Simulation summary

At the hybrid DFT (HSE06) level, Ca₂NiRh₃ (space group R-3m) shows a volume of 16.9 Å³ per atom.
According to rVV10, ZnWSe4 (space group C2/c) has a volume of 25.9 Å³ per atom.